DFT results

compound	symmetry	case	theory	result
rock salt lithium hydride	-	[110] axis strained uniaxially by -1.5%	PBE+D3(BJ)	strain energy 0.583 meV per atom; uniaxial tensile stress (negative in compression) -1.730 GPa
tetragonal perovskite barium titanate	-	[100] axis strained uniaxially by -1%	DFT (LDA)	strain energy 1.071 meV per atom; uniaxial tensile stress (negative in compression) -2.710 GPa
wurtzite CdTe	P63mc	+1.5% uniaxial strain along [1-100]	Stillinger-Weber (force field)	strain energy 0.966 meV per atom; uniaxial tensile stress (negative in compression) 0.600 GPa
SiSn	C2/c	+1% biaxial strain in the (001) plane, other dimensions held	GFN1-xTB (tight binding)	strain energy 2.635 meV per atom; average in-plane stress (tensile positive) 1.544 GPa
Si8CGe7	Amm2	-1% uniaxial strain along [100]	PET-MAD-S 1.6 (machine-learned potential)	strain energy 0.851 meV per atom; uniaxial tensile stress (negative in compression) -1.403 GPa
SnGe	P3m1	under biaxial strain of -2% in the (0001) plane	DFT (LDA)	strain energy 7.670 meV per atom; average in-plane stress (tensile positive) -2.322 GPa
CoNi3Si2	P21/m	+2.4% biaxial strain in the (001) plane	PET-OMat-S (machine-learned potential)	strain energy 11.46 meV per atom; average in-plane stress (tensile positive) 6.790 GPa
GeSiO4	P321	under biaxial strain of -2% in the (0001) plane	rigid-ion Morse (force field)	strain energy 5.913 meV per atom; average in-plane stress (tensile positive) -2.370 GPa
AlTiPr2O6	R-3	[0001] axis strained uniaxially by -0.5%	SevenNet-l3i5 (machine-learned potential)	strain energy 0.180 meV per atom; uniaxial tensile stress (negative in compression) -1.001 GPa
ZnMg2O3	P-3m1	[0001] axis strained uniaxially by -1%	DFT-PBEsol	strain energy 0.952 meV per atom; uniaxial tensile stress (negative in compression) -2.939 GPa
Ga8P3As2Sb3	Pm	under biaxial strain of +2.4% in the (100) plane	DFT-PBE	strain energy 10.76 meV per atom; average in-plane stress (tensile positive) 2.892 GPa
AgZr2C	P63/mmc	(0001) biaxial strain, ε_∥ = +1%, ε_⊥ = 0	PET-OMat-S (machine-learned potential)	strain energy 2.899 meV per atom; average in-plane stress (tensile positive) 2.612 GPa